DFT results

NH3 adsorbed at the bare (001) face of monoclinic HfO2, coverage 0.95 per nm², intact / HSE06-D3//r2SCAN+rVV10 (remark: the surface is metastable, as it has a lower form) / electronic adsorption energy ΔE_ads, exothermic negative -1.58 eV
RuCp2 adsorbed on dried amorphous SiO2, with strained, exposed Si and 1.4 free OH per nm², coverage 0.69 per nm², intact / RPA@PBEsol//r2SCAN+rVV10 (remark: not checked against measurements; one small patch, and a learned potential made the glass; the surface is metastable, as it has a lower form) / electronic adsorption energy ΔE_ads, exothermic negative -0.59 eV
dicobalt hexacarbonyl tert-butylacetylene adsorbed on hydroxylated α-Al2O3(0001), with 15.3 bridging OH per nm², coverage 0.73 per nm², intact / ωB97M-V//r2SCAN+rVV10 (remark: not checked against measurements) / electronic adsorption energy ΔE_ads, exothermic negative -1.09 eV
Ta(NtBu)(NEt2)3 adsorbed on Si(111), with one H on each top Si atom, coverage 0.65 per nm², intact / RPBE-D3//r2SCAN+rVV10 (remark: not checked against measurements) / electronic adsorption energy ΔE_ads, exothermic negative -0.73 eV